At the HSE06 ΔSCF on r2SCAN+rVV10 geometries level, a surface Zr atom (bonded to 5 O, and to O of the adsorbate; 1.0 Å below the adsorbate-free surface's top heavy atom) beside reacted tBuOH (split into C4H9O (on Zr) and H (on O)) on clean m-ZrO2(-111) (0.75 nm⁻² coverage) (remark: its lab check passed, but had no case like this; other products may be lower; less sure for a transition metal in a compound) shows a Zr 3d5/2 core-level shift with respect to the substrate line of -0.13 eV.